Computed values

1. trigonal Y3Sb2Te (space group P-3m1): PBEsol wavenumber of the lowest-lying optical phonon at the Brillouin zone centre (negative if imaginary) 82.82 1/cm
2. tetragonal CrPdO4 (110) (space group I41md), slab thickness = 8.9 Å: MGGAC N(E) within ~0.2 eV of EF 0.207 states/eV per atom, DOS spin polarization near EF 99.75 %, maximum atom-resolved spin moment 2.194 μ_B
3. monoclinic AlAu3Pd (001) (space group C2/m), slab thickness = 18.4 Å: r2SCAN work function Φ 4.6 eV
4. monoclinic MoNb2HfC4 (space group C2/m): AM05 N(E) within ~0.2 eV of EF 0.422 states/eV per atom
5. orthorhombic Pd3S (space group Cmcm), bismuth-for-palladium substitution (Bi_Pd) (9-fold site), 1-in-24 replacement: BEEF-vdW N(E) within ~0.4 eV of EF 0.549 states/eV per atom
6. Sc4GaGeC2 (space group P-6m2), (11-20) surface, 4.9 Å film: HSE06 (remark: doubtful: it includes the strain energy of another functional's geometry) surface energy 1.6 J/m²
7. trigonal Zn2Ni2Ge (space group P-3m1): rev-vdW-DF2 N(E) within ~0.2 eV of EF 0.437 states/eV per atom
8. Sr5Mg (space group P-62m), (10-10) surface, 18.2 Å film: BLYP surface energy 0.4 J/m²